{"formula": "wet step in which aqueous HF2⁻ breaks the Sn-O bond of Sn(CH3)2(OH)-OSn(OH)2CH3 (tin-oxo resist cluster model)", "case": "3 further explicit waters, etchant at 1 mol/L, a path on which the metal first binds the new group", "xc": "B3LYP-D4/C-PCM", "remark": "this method missed its lab check; the metal has fewer neighbors than in many solids, so may react far more easily than its film; the metal may hold too few waters; ωB97M-V's barriers on metals are below measured ones; forms with a further bridge, which can be much lower, were left out", "Gibbs energy rise at 25 °C (between the two points that set ωB97M-V's barrier) [kJ/mol]": 37.0}
{"formula": "breaking of the Hf-O bond by H3PO4(aq) in hafnium silicate modeled as the cluster Hf(OH)3-OSi(OH)3", "case": "3 further explicit waters, etchant at 1 mol/L, a path on which the metal first binds the new group", "xc": "B3LYP-D4/C-PCM", "remark": "this method missed its lab check; the metal has fewer neighbors than in many solids, so may react far more easily than its film; the metal may hold too few waters; ωB97M-V's barriers on metals are below measured ones; forms with a further bridge, which can be much lower, were left out", "Gibbs energy rise at 25 °C (between the two points that set ωB97M-V's barrier) [kJ/mol]": 34.1}
{"formula": "Si–N bond cleavage in SiF3-N(CH3)SiH3 (a cluster model of SiCN) by HF together with H3O⁺ in aqueous solution", "case": "3 further explicit waters, etchant at 1 mol/L, its parts already together, associative path", "xc": "B3LYP-D4/C-PCM", "remark": "this method missed its lab check; rough, as its top isn't a saddle; ωB97M-V's Si-N barriers are far below those from measured etch rates", "Gibbs energy rise at 25 °C (between the two points that set ωB97M-V's barrier) [kJ/mol]": 53.3}
{"formula": "aqueous H2O2 etch step on an oxidized W nitride surface (cluster WO2(OH)-NHWO2OH, W-N bond broken, O-O bond kept)", "case": "3 further explicit waters, etchant at 1 mol/L, a path on which the metal first binds the new group", "xc": "B3LYP-D4/C-PCM", "remark": "this method missed its lab check; the metal has fewer neighbors than in many solids, so may react far more easily than its film; the metal may hold too few waters; ωB97M-V's barriers on metals are below measured ones; forms with a further bridge, which can be much lower, were left out", "Gibbs energy rise at 25 °C (between the two points that set ωB97M-V's barrier) [kJ/mol]": 26.7}
{"formula": "Ge(GeH3)(OH)F-GeH3 + HF reaction in water (Ge-Ge cleavage, Ge cluster model)", "case": "3 further explicit waters, etchant at 1 mol/L, associative path", "xc": "B3LYP-D4/C-PCM", "remark": "this method missed its lab check; ωB97M-V's barriers for Ge and SiGe are far above those from measured etch rates", "Gibbs energy rise at 25 °C (between the two points that set ωB97M-V's barrier) [kJ/mol]": 152.1}
{"formula": "the aqueous cleavage of the Si-Si bond of SiH2(SiH3)-SiH3 (a cluster model of silicon) by OH⁻", "case": "no further explicit waters, etchant at 1 mol/L, associative path", "xc": "B3LYP-D4/C-PCM", "remark": "this method missed its lab check; with so few waters the barrier may be far off", "Gibbs energy rise at 25 °C (between the two points that set ωB97M-V's barrier) [kJ/mol]": 31.1}
{"formula": "aqueous cleavage of the Si-O bond of Si-OH at a bridgehead of the cage Si(OSiH2O)3SiH (a cluster model of SiO2) by H3PO4", "case": "3 further explicit waters, etchant at 1 mol/L, associative path", "xc": "B3LYP-D4/C-PCM", "remark": "this method missed its lab check", "Gibbs energy rise at 25 °C (between the two points that set ωB97M-V's barrier) [kJ/mol]": 55.7}
{"formula": "cleavage of the Si–O bond by the oxygen atom of NH2OH in a Si(OSiH3)F2-OSiH3 cluster representing SiO2 in water", "case": "3 further explicit waters, etchant at 1 mol/L, associative path", "xc": "B3LYP-D4/C-PCM", "remark": "this method missed its lab check", "Gibbs energy rise at 25 °C (between the two points that set ωB97M-V's barrier) [kJ/mol]": 61.0}
{"formula": "Al–As bond cleavage in Al(OH)2(H2O)-AsH2 (a cluster model of AlAs) by HBr in aqueous solution", "case": "3 further explicit waters, etchant at 1 mol/L, its parts already together, direct path with no adduct", "xc": "B3LYP-D4/C-PCM", "remark": "this method missed its lab check; the metal has fewer neighbors than in many solids, so may react far more easily than its film; the metal may hold too few waters; ωB97M-V's barriers on metals are below measured ones", "Gibbs energy rise at 25 °C (between the two points that set ωB97M-V's barrier) [kJ/mol]": 26.2}
{"formula": "Si-N bond breaking by H2O (aqueous, Si3N4 cluster model Si(OH)3-NHSiH3)", "case": "2 further explicit waters, in pure water, associative path", "xc": "B3LYP-D4/C-PCM", "remark": "this method missed its lab check; ωB97M-V's Si-N barriers are far below those from measured etch rates", "Gibbs energy rise at 25 °C (between the two points that set ωB97M-V's barrier) [kJ/mol]": 97.7}
{"formula": "hydrolytic cleavage of the silicon–oxygen bond of the SiO2 model compound Si(OSiH3)3-OH facilitated by aqueous H2SO4", "case": "3 further explicit waters, etchant at 1 mol/L, its parts already together, associative path", "xc": "B3LYP-D4/C-PCM", "remark": "this method missed its lab check", "Gibbs energy rise at 25 °C (between the two points that set ωB97M-V's barrier) [kJ/mol]": 70.6}
{"formula": "Ti–O bond cleavage in the titanium silicate cluster model Ti(OH)3–OSi(OH)3 by HF with H3O⁺ in aqueous solution", "case": "3 further explicit waters, etchant at 1 mol/L, its parts already together, a path on which the metal first binds the new group", "xc": "B3LYP-D4/C-PCM", "remark": "this method missed its lab check; the metal has fewer neighbors than in many solids, so may react far more easily than its film; the metal may hold too few waters; ωB97M-V's barriers on metals are below measured ones; forms with a further bridge, which can be much lower, were left out", "Gibbs energy rise at 25 °C (between the two points that set ωB97M-V's barrier) [kJ/mol]": 27.8}
{"formula": "wet-etch step in which aqueous HF2⁻ and NH4⁺ together break the Si-Ge bond of the SiGe model SiH3-GeH3", "case": "3 further explicit waters, etchant at 1 mol/L, its parts already together, associative path", "xc": "B3LYP-D4/C-PCM", "remark": "this method missed its lab check; rough, as its top isn't a saddle; ωB97M-V's barriers for Ge and SiGe are far above those from measured etch rates", "Gibbs energy rise at 25 °C (between the two points that set ωB97M-V's barrier) [kJ/mol]": 97.7}
{"formula": "hydrolysis of the Si–F bond of Si(OH)3-F in water", "case": "no further explicit waters, etchant at 1 mol/L, associative path", "xc": "B3LYP-D4/C-PCM", "remark": "this method missed its lab check", "Gibbs energy rise at 25 °C (between the two points that set ωB97M-V's barrier) [kJ/mol]": 131.3}
{"formula": "Mo–O bond cleavage in MoO2(OH)-OMoO2OH (a cluster model of MoO3) by H3PO4 in aqueous solution", "case": "3 further explicit waters, etchant at 1 mol/L, a path on which the metal first binds the new group", "xc": "B3LYP-D4/C-PCM", "remark": "this method missed its lab check; the metal has fewer neighbors than in many solids, so may react far more easily than its film; the metal may hold too few waters; ωB97M-V's barriers on metals are below measured ones; forms with a further bridge, which can be much lower, were left out", "Gibbs energy rise at 25 °C (between the two points that set ωB97M-V's barrier) [kJ/mol]": 41.0}
{"formula": "the aqueous cleavage of the In-N bond of In(NH2)2(NH3)-NHIn(NH2)2(NH3) (a cluster model of InN) by H2O2 (keeping its O-O bond)", "case": "3 further explicit waters, etchant at 1 mol/L, a path on which the metal first binds the new group", "xc": "B3LYP-D4/C-PCM", "remark": "this method missed its lab check; the metal has fewer neighbors than in many solids, so may react far more easily than its film; the metal may hold too few waters; ωB97M-V's barriers on metals are below measured ones; forms with a further bridge, which can be much lower, were left out", "Gibbs energy rise at 25 °C (between the two points that set ωB97M-V's barrier) [kJ/mol]": 46.8}
{"formula": "wet-etch step in which aqueous HF2⁻ breaks the Ga-N bond of the GaN cluster model Ga(NH2)2(NH3)-NHGa(NH2)2(NH3)", "case": "3 further explicit waters, etchant at 1 mol/L, a path on which the metal first binds the new group", "xc": "B3LYP-D4/C-PCM", "remark": "this method missed its lab check; the metal has fewer neighbors than in many solids, so may react far more easily than its film; the metal may hold too few waters; ωB97M-V's barriers on metals are below measured ones; forms with a further bridge, which can be much lower, were left out", "Gibbs energy rise at 25 °C (between the two points that set ωB97M-V's barrier) [kJ/mol]": 54.6}
{"formula": "wet-etch step in which aqueous OH⁻ breaks the Ta-O bond of the Ta2O5 cluster model TaO(OH)2-OTaO(OH)2", "case": "1 further explicit water, etchant at 1 mol/L, hydrolysis", "xc": "B3LYP-D4/C-PCM", "remark": "this method missed its lab check; the metal has fewer neighbors than in many solids, so may react far more easily than its film; the metal may hold too few waters; with so few waters the barrier may be far off; ωB97M-V's barriers on metals are below measured ones; forms with a further bridge, which can be much lower, were left out", "Gibbs energy rise at 25 °C (between the two points that set ωB97M-V's barrier) [kJ/mol]": 36.2}
{"formula": "aqueous-phase H3PO4 attack cleaving the Zr–N linkage of the Zr(OH)3-NHZr(OH)3 cluster representing an oxidized zirconium nitride surface", "case": "3 further explicit waters, etchant at 1 mol/L, a path on which the metal first binds the new group", "xc": "B3LYP-D4/C-PCM", "remark": "this method missed its lab check; the metal has fewer neighbors than in many solids, so may react far more easily than its film; the metal may hold too few waters; ωB97M-V's barriers on metals are below measured ones; forms with a further bridge, which can be much lower, were left out", "Gibbs energy rise at 25 °C (between the two points that set ωB97M-V's barrier) [kJ/mol]": 48.8}
{"formula": "aqueous-phase oxidation of Si(OH)3-H at the Si-H bond by the ClO⁻ anion", "case": "3 further explicit waters, etchant at 1 mol/L, multistep oxidation", "xc": "B3LYP-D4/C-PCM", "remark": "this method missed its lab check; only the oxidant's O transfer was searched, and its Cl transfer may be much faster", "Gibbs energy rise at 25 °C (between the two points that set ωB97M-V's barrier) [kJ/mol]": 56.4}
{"formula": "H3O⁺-promoted hydrolysis in water of the Hf-O bond in Hf(OH)3-OSi(OH)3, a cluster model of hafnium silicate", "case": "3 further explicit waters, etchant at 1 mol/L, hydrolysis", "xc": "B3LYP-D4/C-PCM", "remark": "this method missed its lab check; the metal has fewer neighbors than in many solids, so may react far more easily than its film; the metal may hold too few waters; ωB97M-V's barriers on metals are below measured ones; forms with a further bridge, which can be much lower, were left out", "Gibbs energy rise at 25 °C (between the two points that set ωB97M-V's barrier) [kJ/mol]": 68.8}
{"formula": "aqueous oxidation of the Si-Sb bond of SiH2(OH)-SbH2 (a cluster model of antimony-doped silicon) by HO2⁻", "case": "3 further explicit waters, etchant at 1 mol/L, multistep oxidation", "xc": "B3LYP-D4/C-PCM", "remark": "this method missed its lab check", "Gibbs energy rise at 25 °C (between the two points that set ωB97M-V's barrier) [kJ/mol]": 37.0}
{"formula": "the aqueous cleavage of the Ge-Se bond of GeH2(OH)-SeGeH3 (a cluster model of GeSe) by OH⁻", "case": "3 further explicit waters, etchant at 1 mol/L, direct path with no adduct", "xc": "B3LYP-D4/C-PCM", "remark": "this method missed its lab check", "Gibbs energy rise at 25 °C (between the two points that set ωB97M-V's barrier) [kJ/mol]": 48.8}
{"formula": "acidic hydrolytic cleavage of the Ge-Ge linkage in the Ge cluster model Ge(GeH3)3-GeH3 with aqueous H3O⁺", "case": "3 further explicit waters, etchant at 1 mol/L, direct path with no adduct", "xc": "B3LYP-D4/C-PCM", "remark": "this method missed its lab check; ωB97M-V's barriers for Ge and SiGe are far above those from measured etch rates", "Gibbs energy rise at 25 °C (between the two points that set ωB97M-V's barrier) [kJ/mol]": 194.7}
{"formula": "hydrolysis of the Ge-Ge bond in Ge(GeH3)(OH)2-GeH3 (a cluster model of germanium) in aqueous solution", "case": "1 further explicit water, in pure water, direct path with no adduct", "xc": "B3LYP-D4/C-PCM", "remark": "this method missed its lab check; ωB97M-V's barriers for Ge and SiGe are far above those from measured etch rates", "Gibbs energy rise at 25 °C (between the two points that set ωB97M-V's barrier) [kJ/mol]": 166.4}
{"formula": "the aqueous cleavage of the Si-Ge bond of SiF3-Ge(SiH3)3 (a cluster model of SiGe) by F⁻", "case": "3 further explicit waters, etchant at 1 mol/L, associative path", "xc": "B3LYP-D4/C-PCM", "remark": "this method missed its lab check; rough, as its top isn't a saddle; ωB97M-V's barriers for Ge and SiGe are far above those from measured etch rates", "Gibbs energy rise at 25 °C (between the two points that set ωB97M-V's barrier) [kJ/mol]": 36.6}
{"formula": "Si-Si bond oxidation of Si(OH)3-Si(OH)3 (silicon cluster model) by HO2⁻ in aqueous solution", "case": "3 further explicit waters, etchant at 1 mol/L, multistep oxidation", "xc": "B3LYP-D4/C-PCM", "remark": "this method missed its lab check", "Gibbs energy rise at 25 °C (between the two points that set ωB97M-V's barrier) [kJ/mol]": 38.4}
{"formula": "Si–Ge bond cleavage in SiH2(GeH3)-GeH3 (a cluster model of SiGe) by F⁻ in aqueous solution", "case": "4 further explicit waters, etchant at 1 mol/L, associative path", "xc": "B3LYP-D4/C-PCM", "remark": "this method missed its lab check; ωB97M-V's barriers for Ge and SiGe are far above those from measured etch rates", "Gibbs energy rise at 25 °C (between the two points that set ωB97M-V's barrier) [kJ/mol]": 97.0}
{"formula": "aqueous cleavage of the Sn-O bond of Sn(CH3)(OH)2-OSn(OH)2CH3 (a cluster model of a tin-oxo resist) by oxalic acid", "case": "3 further explicit waters, etchant at 1 mol/L, a path on which the metal first binds the new group", "xc": "B3LYP-D4/C-PCM", "remark": "this method missed its lab check; the metal has fewer neighbors than in many solids, so may react far more easily than its film; the metal may hold too few waters; ωB97M-V's barriers on metals are below measured ones; forms with a further bridge, which can be much lower, were left out", "Gibbs energy rise at 25 °C (between the two points that set ωB97M-V's barrier) [kJ/mol]": 35.4}
{"formula": "the aqueous cleavage of the Si-N bond of Si(SiH3)2(NH2)-NHSiH3 (a cluster model of silicon-rich nitride) by HF", "case": "3 further explicit waters, etchant at 1 mol/L, associative path", "xc": "B3LYP-D4/C-PCM", "remark": "this method missed its lab check; probably overstates the barrier, as another protonated group would leave first; a lower path may exist; ωB97M-V's Si-N barriers are far below those from measured etch rates", "Gibbs energy rise at 25 °C (between the two points that set ωB97M-V's barrier) [kJ/mol]": 64.1}
{"formula": "aqueous H2O attack, assisted by H3PO4, on the Si-O bond of the Si(C2H5)(CH3)2-OSiH3 cluster (silylated oxide or low-k film model)", "case": "3 further explicit waters, etchant at 1 mol/L, direct path with no adduct", "xc": "B3LYP-D4/C-PCM", "remark": "this method missed its lab check", "Gibbs energy rise at 25 °C (between the two points that set ωB97M-V's barrier) [kJ/mol]": 107.0}
{"formula": "Si–O bond cleavage in SiF3-OSi(OH)3 (a cluster model of SiO2) by H3PO4 in aqueous solution", "case": "no further explicit waters, etchant at 1 mol/L, associative path", "xc": "B3LYP-D4/C-PCM", "remark": "this method missed its lab check", "Gibbs energy rise at 25 °C (between the two points that set ωB97M-V's barrier) [kJ/mol]": 46.6}